r2SCAN meta-GGA predicts that Sc-doped layered hexagonal GaN (50% of cation sites, layers held flat) (epitaxially strained to the (0001) plane of the wurtzite phase at -1% biaxial strain, single Ga₂₄Sc₂₄N₄₈ SQS) (remark: not checked against measurements) has an a of 3.350 angstrom and a c of 4.802 angstrom.